Simulation summary

F2 Mo1 O1 (space group Cmcm) was studied in r2SCAN+U+rVV10, where its B0 equals 78 GPa.
Within r2SCAN, Cs3GaS3 (space group C2/m) is found to have a ρ of 3.77 g/cm^3, an energy relative to competing phases of -38 meV per atom and a cohesion energy of 3.30 eV/atom.